DFT results

With PBE+U, we obtain for CrOCl (Pmmn) a V/N of 18.5 Å³ per atom.
Calculations on RaMn₂ThO₆ (P4/mmm) with r2SCAN yield an E_form of -2.85 eV/atom.
With r²SCAN+rVV10, we obtain for Na₂BeGe₃ (Pmma) an E_form of -0.09 eV/atom.
Calculations on MgPd (P4/mmm) with r2SCAN yield a calculated VBM–CBM gap of 0.00 eV.
With r2SCAN, we obtain for Ag2NiCl6 (C2/m) a V/N of 21.6 Å³ per atom.
With r²SCAN+rVV10, we obtain for Hg₂TeI₂ (P4₁2₁2) an E_form of -0.14 eV/atom.
With r2SCAN, we obtain for NaCuNb2S4 (P3m1) an E_form of -1.20 eV/atom.
Calculations on RbPt₄Sb₂ (Cmcm) with r²SCAN+rVV10 yield a calculated density of 11.61 g/cm³, an energy relative to competing phases of 10 meV per atom, an E_coh of 4.78 eV/atom and a DOS(EF) of 0.59 per eV per atom.
Calculations on CaCu₂In (Fm-3m) with r2SCAN yield a calculated density of 6.40 g/cm³, an energy relative to competing phases of 164 meV per atom, an E_coh of 3.21 eV/atom and a DOS(EF) of 0.43 per eV per atom.
Calculations on CeV₂Si₂N (P4/mmm) with PBE yield an E_form of -0.89 eV/atom.
Calculations on LaBiS₃ (Pnma) with PBE yield a V/N of 25.5 Å³ per atom.
With r²SCAN+rVV10, we obtain for K3LaI3Br3 (R3) a calculated density of 3.37 g/cm³ and an E_coh of 3.46 eV/atom.